Calculations on the (100) surface of TiV₂Mn (Immm) (film thickness 7.3 Å) with DFT-PBEsol yield a WF of 3.69 eV.

With DFT-HSE06, we obtain for the (001) surface of Ti3Zn2O (P4132) (8.4 Å film) a WF of 3.67 eV.